We ran RPBE on orthorhombic VOSe (space group Pmn2$_{1}$) and found that its net magnetization is 0.41 μ_B/atom.
When hexagonal CrHfN$_{2}$ (space group P$\bar{6}$m2) is calculated with PET-OMat-S (machine-learned potential), the bulk modulus B is 285 GPa.
When orthorhombic AlFeF$_{5}$ (space group Immm) (+2.25% strain applied along the [010] axis) is calculated with DFT-PBEsol, the net magnetization is 0.57 μ_B/atom.
We ran PBE0 on rhombohedral ordered ScIn$_{0.5}$Al$_{0.5}$O$_{3}$ (space group R3) and found that its calculated minimum direct band gap is 6.289 eV.